Simulation summary

[RPBE//r2SCAN+rVV10] Ge(100)-(2×1), with one H on each dimer atom, after adsorbing 0.8 O per nm², 1.28 nm² cell (remark: r2SCAN+rVV10 missed its lab check on level shifts): vacuum level offset between the modified and unmodified surfaces (modified minus unmodified), referenced to the bulk-like region of the slab = 0.01 eV
[rev-vdW-DF2//r2SCAN+rVV10] a-Si₂N₂O surface with 1.7 NH₂, 3.4 OH and 3.4 NH per nm², after 3.4 HF per nm² have adsorbed, lateral cell area of 1.18 nm² (remark: a rebuilt layer, which a real surface needn't reach; one patch of a glass that a learned potential made; the starting surface has a lower form): vacuum level offset between the modified and unmodified surfaces (modified minus unmodified), referenced to the bulk-like region of the slab = -0.21 eV
[HSE06//r2SCAN+rVV10] GaN (101̄0) slab with every top Ga bonded to one NH₂ and every top N to one H, plus 8.1 adsorbed HCl per nm², lateral cell area of 0.99 nm²: vacuum level offset between the modified and unmodified surfaces (modified minus unmodified), referenced to the bulk-like region of the slab = 1.81 eV
[r2SCAN+rVV10] initially bare rutile GeO2(110), after replacing 0.9 O per nm² by 2 Cl each, 1.07 nm² cell (remark: sensitive to the slab's thickness): vacuum level offset between the modified and unmodified surfaces (modified minus unmodified), referenced to the bulk-like region of the slab = 0.01 eV